First-principles data

Q: What does optPBE-vdW give for a neutral native O interstitial in SrIrCoO6 [P312, trigonal] (simulation box of 27 atoms)?
A: The average DOS within approximately ±0.4 eV of the Fermi level is 0.671 states/eV per atom, the spin polarisation near the Fermi level is 5.40 %, the total magnetization of the cell is 3.154 Bohr magnetons and the max. atomic spin moment m_s is 0.783 Bohr magnetons.